First-principles data

[r²SCAN+rVV10] CF2 on TiN(111) with θ(O) = 1 ML in the next N lattice positions and θ(H) = 1/3 ML on top of the O, undissociated, 1.08 molecules/nm² (remark: an idealized termination; at best metastable, as a reacted form is lower in r2SCAN+rVV10): E_def,surf = 0.93 eV, adsorbate contribution to the deformation energy = 0.16 eV, interaction energy between the deformed adsorbate and the deformed surface = -1.92 eV, nonlocal correlation contribution to the adsorption energy (dispersion) = -0.23 eV, zero-point energy change upon adsorption (ΔZPE) = 0.11 eV, highest-frequency harmonic mode of the adsorbate = 1087 cm⁻¹
[r²SCAN+rVV10] SiH3(NiPr2) on the Si(100)-(2×1):F surface, one F on every dimer atom, undissociated, 0.85 molecules/nm² (remark: at best metastable, as a reacted form is lower in r2SCAN+rVV10): E_def,surf = 0.04 eV, adsorbate contribution to the deformation energy = 0.03 eV, interaction energy between the deformed adsorbate and the deformed surface = -0.63 eV, nonlocal correlation contribution to the adsorption energy (dispersion) = -0.34 eV
[r²SCAN+rVV10] SiHMe3 adsorbed on amorphous SiO2 with 4.1 OH per nm², undissociated, 0.69 molecules/nm² (remark: one small patch, and a learned potential made the glass; the surface is metastable, as it has a lower form): E_def,surf = 0.02 eV, adsorbate contribution to the deformation energy = 0.01 eV, interaction energy between the deformed adsorbate and the deformed surface = -0.68 eV, nonlocal correlation contribution to the adsorption energy (dispersion) = -0.35 eV
[r²SCAN+rVV10] HCl adsorbate on the clean (110) surface of copper, undissociated, 0.93 molecules/nm² (remark: at best metastable, as a reacted form is lower in r2SCAN+rVV10): E_def,surf = 0.02 eV, adsorbate contribution to the deformation energy = 0.09 eV, interaction energy between the deformed adsorbate and the deformed surface = -0.53 eV, nonlocal correlation contribution to the adsorption energy (dispersion) = -0.16 eV, zero-point energy change upon adsorption (ΔZPE) = -0.02 eV, highest-frequency harmonic mode of the adsorbate = 1826 cm⁻¹